Crystal & Space group & System & Method & Remark & Result \\
\hline
epsilon-FeSi-type NiSi & - & Au dopant on a Ni site (AuNi), dopant: Au, 12.5% & DFT-PBE & - & density of states within about 0.4 eV of the Fermi level 0.415 states/eV per atom \\
HfRu$_{2}$IrO$_{8}$ & No. 10 & N dopant on an O site (NO) (next to 2 Ir and 1 Ru), dopant: N, 6.25% & DFT-PBE & - & density of states within about 0.4 eV of the Fermi level 0.561 states/eV per atom \\
R8 Ge & R-3 & Sn substituting for Ge (site 1 of 2), 3.12% Sn & GFN1-xTB (tight binding) & - & density of states within about 0.4 eV of the Fermi level 0.177 states/eV per atom \\
(010) CoAs surface & No. 62 & 7.0 Å thin film & DFT-PBE & - & density of states within about 0.4 eV of the Fermi level 0.877 states/eV per atom; spin polarisation near the Fermi level -12.09 %; largest spin moment on one atom 0.295 μB \\
Ba2YCu3O8 & P4/mmm & - & rev-vdW-DF2 & - & density of states within about 0.4 eV of the Fermi level 0.478 states/eV per atom \\
WTaO$_{4}$ & No. 113 & neutral vacancy on the Ta sublattice (VTa), calculated in a cell of 24 atoms & DFT-PBE & - & density of states within about 0.4 eV of the Fermi level 0.409 states/eV per atom \\
W$_{3}$Mo$_{2}$N$_{5}$ & No. 8 & - & DFT-PBEsol & - & density of states within about 0.4 eV of the Fermi level 0.517 states/eV per atom \\
Ta$_{3}$NbTi$_{2}$C$_{6}$ & No. 6 & neutral N in an interstitial position (N$_{i}$), calculated in a cell of 24 atoms & DFT-PBE & - & density of states within about 0.4 eV of the Fermi level 0.303 states/eV per atom \\
HfTiN & Cmmm & Pb substituting for Hf, 25% Pb & LAK & - & density of states within about 0.4 eV of the Fermi level 0.463 states/eV per atom \\
IrRhAl$_{2}$ & No. 123 & neutral vacancy on the Ir sublattice (VIr), calculated in a cell of 32 atoms & DFT-PBEsol & - & density of states within about 0.4 eV of the Fermi level 0.250 states/eV per atom \\
α-WSi$_{2}$ & - & Ge dopant on a Si site (GeSi), 1-in-18 replacement & optB88-vdW & - & density of states within about 0.4 eV of the Fermi level 0.130 states/eV per atom \\
Co$_{2}$NiSi$_{6}$ & No. 139 & neutral Si self-interstitial (Si$_{i}$), calculated in a cell of 45 atoms & DFT-PBE & - & density of states within about 0.4 eV of the Fermi level 0.216 states/eV per atom \\
AlGaAs$_{2}$ & No. 123 & - & DFT-PBE & - & density of states within about 0.4 eV of the Fermi level 0.441 states/eV per atom \\
IrNiCuAl$_{3}$ & No. 99 & - & DFT-PBE & - & density of states within about 0.4 eV of the Fermi level 0.267 states/eV per atom \\
MgYAg & No. 157 & Sr dopant on an Y site (SrY), 1-in-9 replacement & DFT-PBEsol & - & density of states within about 0.4 eV of the Fermi level 0.833 states/eV per atom \\
La$_{2}$Ag$_{4}$MgIn & No. 123 & - & DFT-PBEsol & - & density of states within about 0.4 eV of the Fermi level 0.617 states/eV per atom \\
L12 YIn$_{3}$ & - & neutral vacancy on the Y sublattice (VY), calculated in a cell of 32 atoms & AM05 & doubtful & density of states within about 0.4 eV of the Fermi level 0.448 states/eV per atom \\
SnO & - & F substituting for O in a sheet, 25% F & DFT-r2SCAN & - & density of states within about 0.4 eV of the Fermi level 0.372 states/eV per atom \\
WTi$_{3}$C$_{4}$ & No. 166 & Zr dopant on a Ti site (ZrTi) (site 2 of 2), 1-in-12 replacement & rVV10 & - & density of states within about 0.4 eV of the Fermi level 0.288 states/eV per atom \\
Ge$_{3}$Sn & No. 115 & neutral Sn self-interstitial (Sn$_{i}$), calculated in a cell of 32 atoms & optB88-vdW & doubtful: a label or description may not fit the structure that was computed & density of states within about 0.4 eV of the Fermi level 0.108 states/eV per atom \\
CSi$_{5}$ & No. 12 & - & GFN1-xTB (tight binding) & - & density of states within about 0.4 eV of the Fermi level 0.139 states/eV per atom \\
MgAl3B8 & Pmmm & neutral Al vacancy (site 2 of 2), 48-atom cell & DFT (LDA) & - & density of states within about 0.4 eV of the Fermi level 0.112 states/eV per atom \\
NbTi$_{3}$O$_{8}$ & No. 25 & neutral vacancy on the O sublattice (VO) (site 6 of 6), calculated in a cell of 24 atoms & DFT-r2SCAN & - & density of states within about 0.4 eV of the Fermi level 0.467 states/eV per atom \\
NbSiC2 & R3m & neutral O interstitial, 28-atom cell & DFT-r2SCAN & - & density of states within about 0.4 eV of the Fermi level 0.355 states/eV per atom \\
Pd$_{2}$Pt$_{2}$Si$_{3}$Ge & No. 6 & - & DFT-PBEsol & - & density of states within about 0.4 eV of the Fermi level 0.266 states/eV per atom; energy of mixing from PdPtGe2 and PdPtSi2 in the Pmc21 structure 1.107 meV/atom \\
Ti$_{3}$CN$_{2}$ & No. 139 & neutral vacancy on the N sublattice (VN), calculated in a cell of 30 atoms & DFT-r2SCAN & - & density of states within about 0.4 eV of the Fermi level 0.325 states/eV per atom \\
MgCu2-type CaAl$_{2}$ & - & - & revPBE & - & density of states within about 0.4 eV of the Fermi level 0.493 states/eV per atom \\
pyrite-type OsSe$_{2}$ & - & - & DFT-PBE & doubtful & density of states within about 0.4 eV of the Fermi level 0.080 states/eV per atom \\
NbWSe$_{4}$ & No. 187 & Sb dopant on a W site (SbW), 1-in-4 replacement & optB88-vdW & doubtful: the cells may differ in a second way, such as a distortion that only some of them made, so their differences needn't come from the stated change & density of states within about 0.4 eV of the Fermi level 0.511 states/eV per atom \\
HfMoSe3Te & P3m1 & neutral Mo vacancy, 24-atom cell & rev-vdW-DF2 & doubtful & density of states within about 0.4 eV of the Fermi level 0.776 states/eV per atom \\
Ti$_{2}$MoSi$_{6}$ & No. 21 & neutral vacancy on the Mo sublattice (VMo), calculated in a cell of 36 atoms & r²SCAN+rVV10 & - & density of states within about 0.4 eV of the Fermi level 0.331 states/eV per atom \\
Zr$_{2}$As$_{3}$Se & No. 99 & S dopant on a Se site (SSe), 1-in-4 replacement & DFT-r2SCAN & - & density of states within about 0.4 eV of the Fermi level 0.209 states/eV per atom \\